## InGaZnO₄ quenched into the amorphous state at 3 K ps⁻¹, Zn atom (bonded to 3 O; to 4 O without the defect; 1.93 Å from the defect) at an O vacancy (charge 0; the missing O was bonded to 2 Ga and 2 Zn; nearest metals Ga at 1.5 Å, Zn at 1.8 Å, Zn at 1.9 Å, Ga at 2.4 Å and Zn at 3.5 Å)
r²SCAN results
remark: not checked against measurements; a learned potential made the glass; with the core hole its sign may differ
Zn 1s binding energy shift without final-state effects, relative to the Zn average in the defect-free film: 0.52 eV
initial-state contribution to the Zn 1s binding energy shift, referenced to the same atom with no defect present: 0.59 eV